Calculations on rhombohedral PtW in R-3m, #166 with r2SCAN yield a calculated band gap of 0.00 eV.
With G0W0 with spin-orbit coupling, we obtain for monoclinic Hf3AsN3 in C2/m, #12 a calculated band gap of 0.96 eV.
Calculations on monoclinic YGdSiO5 in P21/c, #14 with HSE06 yield a calculated band gap of 6.51 eV.
Calculations on LaFe2Si2 in I4/mmm with r2SCAN yield a calculated band gap of 0.00 eV.
Calculations on orthorhombic GaGe2Si15Te2 in Cmc21, #36 with HSE06 yield a calculated band gap of 0.43 eV.
With DD-r2SCANH with spin-orbit coupling, we obtain for orthorhombic Al3Ga2Sb5 in Imm2, #44 a calculated band gap of 1.29 eV.
With DD-RSH-CAM with spin-orbit coupling, we obtain for monoclinic B2TeF6 in C2, #5 a calculated band gap of 2.52 eV.
With r2SCAN+rVV10, we obtain for BaCdHfTe4 in Ama2 a calculated band gap of 2.28 eV.